Computed values

r2SCAN meta-GGA predicts that Mg4Rh5Ge [P4/mmm, No. 123] has a width of hyperbolic range of 0.00 eV and a mean interband ε2 from 800 to 2500 nm of 29.
r2SCAN meta-GGA gives Y4RhAu3 [P4/mmm, No. 123] a width of hyperbolic range of 0.00 eV and a mean interband ε2 from 800 to 2500 nm of 25.